Q: What does hybrid DFT (HSE06) give for H interstitial in amorphous In-Ga-Zn-O (In:Ga:Zn = 1:2:1) (realization no. 7 of the 171-atom cell, electron chemical potential at the CBM, atomic reference ½H2) (remark: a learned potential made the glass; not checked against measurements)?
A: The lowest defect formation energy over all sites, charge state +1 is -0.70 eV and the defect formation energy at the lowest-energy site (q = -1, only the hydride counted for q = -1) is 0.37 eV.

Task: estimate the hybrid DFT (HSE06) result for the Sb-for-Si substitution at an undercoordinated Si site (three Si–N back bonds, one dangling bond) near the interface in SiO2-capped Si3N4 (a-Si3N4 side of interface 1, d = 2.0 Å) (remark: one site in one model; shallow levels aren't counted; the defect moves or rebonds away from this site).
Answer: stable charge state at the a-Si3N4 VBM 0.00 e and stable charge state at the CBM of amorphous Si3N4 -2 e

Q: What does DFT (r2SCAN) give for an unsupported Ø 0.58 nm nanowire with [110] axial orientation, made of moly disilicide [I4/mmm] (9-atom Mo3Si6 repeat unit)?
A: The N_broken/N_bulk for bonds no longer than 3.13 Å in the ideal cut is 47 % and the ratio of undercoordinated to total atoms N_uc/N_tot for the ideal bulk truncation is 100 %.

Task: estimate the ωB97M-V/SMD//B3LYP-D4 result for the third transition state in the aqueous cleavage of the Si-Ge bond of Si(GeH3)(OH)2-GeH3 (a cluster model of SiGe) by HF2⁻ (3 further explicit waters, etchant at 1 mol/L, associative path; at this point: H transfer).
Answer: IAO atomic charge at the Si centre 1.62 e and IAO charge on the leaving Ge -0.18 e

Task: estimate the DFT (PBEsol) result for atomic Zr(ads) on the Zr-terminated (110) plane of CuAl2-type Zr2Si (unreconstructed surface, lowest-energy termination) (remark: the same calculation in r2SCAN missed its lab check on pure metals' adatoms; this ideal face wouldn't be stable in equilibrium).
Answer: migration barrier along [001] 1.04 eV, diffusion activation energy Q = E_f + E_m along [001], stoichiometric crystal at 300 °C 2.05 eV, migration barrier across [001] 1.04 eV and diffusion activation energy normal to [001], including the defect formation energy, for the stoichiometric crystal at 300 °C 2.05 eV

Task: estimate the rev-vdW-DF2 result for an ordered monolayer of the silanetriol C4H12O3Si (O-H* + R-Si(OH)3 → O-Si(OH)2R* + H2O, R = butyl) on β-Si3N4(0001) with 6.0 OH and 6.0 NH per nm² (2 molecules per nm², 1 per cell) (remark: the silanes aren't cross-linked).
Answer: number of gauche defects in the tails 0 per cell, average number of bonds anchoring the adsorbate to the surface 1 per molecule and Si_ads–O_surf bond distance 1.69 angstrom

Q: What does CCSD(T)//ωB97X-D3(BJ) give for gaseous BMe(OtBu) (name: (tert-butoxo)(methyl)boron) (remark: not checked against measurements)?
A: The IP_vert is 6.93 eV, the AIE is 5.29 eV, the adiabatic EA is 0.19 eV and the E(neutral) − E(anion) at the anion's equilibrium geometry is 0.46 eV.

Task: estimate the r2SCAN+rVV10//rev-vdW-DF2 result for AlCl3 on the (0001) surface of ruthenium (remark: the same calculation in rev-vdW-DF2 missed its lab check; some starts fell apart, so it may be short-lived).
Answer: adsorption energy E_ads (negative = bound) -2.68 eV and formation energy referenced to solid Al and gas-phase HCl and H2 -5.80 eV

Task: estimate the DFT (PBEsol) result for the band of the bend of CH bonded to two C and Hf (the highest in wavenumber of 5 such; 2 modes per cell) at the reacting site after the step O-H* + Hf(MeCp)2Me(OMe) → O-Hf(MeCp)2(OMe)* + CH4 on (101) surface of α-cristobalite SiO2 with 4.9 Q³ silanols/nm² (1.6 nm² per periodic cell) (remark: not checked against measurements; the product may have lower forms).
Answer: surface-normal component of the infrared intensity per cell 3.0 km/mol

Q: What does LDA on r2SCAN+rVV10 geometries give for the 180° domain wall on (100) in tetragonal Pb0.833Ca0.167TiO3 (one random arrangement of 180 sites) (remark: not checked against measurements; may not be converged with the cell's length)?
A: The mean areal energy barrier for flat-wall motion over one step is 189 mJ/m².

Q: What does r2SCAN (VASP) give for H in an interstitial site at the coherent twin boundary with (111) twin plane in germanium [Fd-3m] (charge state +1, relative to its most stable bulk site) (remark: not checked against measurements)?
A: The site energy at 0.0 Å from the fault center with 2 Ge neighbors is -0.097 eV, the site energy at 0.3 Å from the fault center with 1 Ge neighbors is 0.508 eV, the site energy at 1.7 Å from the fault center with 2 Ge neighbors is -0.025 eV, the site energy at 3.3 Å from the fault center with 2 Ge neighbors is 0.013 eV, the site energy at 5.0 Å from the fault center with 2 Ge neighbors is 0.001 eV and the site energy at 7.1 Å from the fault center with 1 Ge neighbors is 0.804 eV.

Task: estimate the r2SCAN on HSE06 geometries result for a vacancy–C defect pair (Va(O)–C(O)) in hafnium zirconate [Pc] (polar orthorhombic phase, Hf and Zr in alternate (001) planes, charge -1, spin 1/2, on the O site with 1 Hf and 2 Zr at a mean 2.11 Å and the O site with 2 Hf and 2 Zr at a mean 2.19 Å, about C1 symmetry, nucleus: O with 2 Zr at 2.06 to 2.20 Å and 1 Hf at 2.09 Å, 3.73 Å from the atom with the most spin) (remark: this charge is never the stable one).
Answer: C_Q(¹⁷O) 1.38 MHz and atomic spin population (Voronoi partitioning) 0.036 electrons

Task: estimate the LAK on r2SCAN geometries result for an O atom (bonded to 2 In and 1 Zn; to 3 In and 1 Zn without the defect; 3.86 Å from the defect) at an O vacancy holding one H (charge +1; as H on metal; the missing O was bonded to 1 In, 1 Ga and 2 Zn; nearest metals Zn at 2.0 Å, Zn at 2.0 Å, Ga at 2.2 Å, In at 2.9 Å and Zn at 3.1 Å) in amorphous In-Ga-Zn oxide (In:Ga:Zn = 2:1:2) (remark: such values missed their lab check; a learned potential made the glass; includes a lasting rearrangement of the glass).
Answer: ¹⁷O quadrupole coupling constant (C_Q) 4.43 MHz

Q: What does dielectric-dependent range-separated hybrid r2SCAN give for H adatom on freestanding monolayer 1T-PtS2 (remark: such values missed their lab check)?
A: The (+1/0) donor level above the valence band is 1.51 eV, the (+1/0) donor level below the conduction band is 1.65 eV, the position of the +1/0 defect transition level relative to E_vac is -5.76 eV, the (0/-1) acceptor level above the valence band is 2.41 eV, the (0/-1) acceptor level below the conduction band is 0.75 eV and the position of the 0/-1 defect transition level relative to E_vac is -4.86 eV.

Task: estimate the ωB97M-V//PBE0-D3(BJ) result for the gas-phase reaction GeH4 + NH3 → GeH3(NH2) + H2 (remark: not checked against measurements).
Answer: molar enthalpy of reaction, Δ_rH_m, at 298 K 20.3 kJ mol⁻¹, Gibbs free energy of reaction at 298 K and 1 bar 21 kJ mol⁻¹, Gibbs free energy of reaction at 500 K and 1 bar 21 kJ mol⁻¹ and Gibbs free energy of reaction at 700 K and 1 bar 20 kJ mol⁻¹

Q: What does RPBE//rev-vdW-DF2 give for the reaction Al(CH3CH(CH2)CH3)3F* → Al(CH3CH(CH2)CH3)2F* + CH3CH(CH2)CH3* on Al/Rh-terminated RhAl(110) (remark: this method puts whole depositions too far uphill)?
A: The reaction energy with each species adsorbed separately is -0.68 eV.